First-principles data

r²SCAN gives the (1 1 1) surface of Sc2Cu2In (No. 127) a surface formation energy of 1.44 J m-2.
HSE06 predicts that Ca3GaAs3 (Pnma) has a calculated minimum direct energy gap of 1.00 eV and a calculated band gap including spin-orbit coupling of 0.92 eV.
r²SCAN predicts that ZnHf6N4 (Cmcm) has a calculated energy gap of 0.00 eV.
HSE06 gives Sr3Al3NbSi2O14 (P321) a calculated energy gap of 5.73 eV.
In experiments on ZnS (zincblende, F-43m), the bulk modulus is 76 GPa. r²SCAN gives 15R-ZnS (No. 160) a bulk modulus K of 78 GPa.
a fit to the RPA's screening (on r2SCAN's bands) gives La2MgTiO6 (P21/c) a range-separation parameter μ of 1.45 Å⁻¹.
As measured, Ta2N (P63/mmc) has a Young's modulus of 350 GPa (as-sputtered, less dense than annealed film, on sapphire, nanoindentation). PBEsol predicts that Ta2N (No. 162) has a G-modulus of 162 GPa and a modulus of elasticity in tension of 413 GPa.
HSE06 predicts that Cu3SI (No. 4) has a calculated energy gap of 1.90 eV.
r²SCAN predicts that the (1 0 -3) surface of Zr4Cu2In5 (No. 10) has a surface formation energy of 1.34 J m-2.
BEEF-vdW, on RPBE's structures predicts that the (1 1 0) surface of MgNi5As2 (No. 71) has an E_ads(H) from BEEF-vdW of -0.55 eV, an E_ads(S) from BEEF-vdW of -1.74 eV and an E_ads(H) − E_ads(S) (BEEF-vdW) of 1.19 eV.
PBE0 gives RbClF (No. 139) a V/N of 25.6 Å^3/atom.
r2SCAN+rVV10 gives Cs2Gd2Sb2Se9 (No. 12) a bulk modulus K of 28 GPa.